Ge3AsTe6 (P21/m, #11), scheme: MBD-FI, parts: layers by HSE06 without dispersion (on r2SCAN+rVV10's structures) → exfoliation energy in HSE06 without a dispersion term 4.9 meV/Å²
CrSO4·3H2O (Cc, #9) by r2SCAN+U → bulk modulus 42 GPa